First-principles data

[PBEsol] Mn2LaSi2 (I4/mmm), +3% biaxial strain in the (001) plane: relative change in the (001) interplanar spacing = -3.093 %
[PBE] YSc2InN4 (I-4m2), +2% biaxial strain in the (001) plane: relative change in the (001) interplanar spacing = -1.336 %
[PBEsol] GeSi2 (I-4m2), +1% biaxial strain in the (001) plane: relative change in the (001) interplanar spacing = -0.796 %
[PBEsol] Sn2CdMgP4 (I-4), +1% biaxial strain in the (001) plane: relative change in the (001) interplanar spacing = -1.225 %
[PBE] AlGaP2 (P-4m2), +2% biaxial strain in the (001) plane: relative change in the (001) interplanar spacing = -1.834 %
[r2SCAN] CuAu-I ordered GaInAs2 (P-4m2), +1.6% biaxial strain in the (001) plane: relative change in the (001) interplanar spacing = -1.540 %
[r2SCAN] W6RhPt (P4/mmm), -2% biaxial strain in the (001) plane: relative change in the (001) interplanar spacing = 2.905 %
[PBE] β-bismuth arsenate, +2% biaxial strain in the (001) plane: relative change in the (001) interplanar spacing = -2.086 %